{"formula": "WZ AlAs", "xc": "r2SCAN+rVV10, without spin-orbit coupling, averaged at 300 K, over all directions", "⟨mh*⟩ [m_0]": 0.81}
{"formula": "Hf16Ta2CdGa4C12Bi4", "sg": "P-3m1", "xc": "r2SCAN+rVV10", "ΔEf [eV per atom]": -0.83}
{"formula": "La2MgGeO6", "sg": "R-3", "xc": "HSE06", "computed Eg [eV]": 6.00}
{"formula": "MgZn4TeO8", "sg": "P43212", "xc": "HSE06", "V/N [Å³ per atom]": 11.2}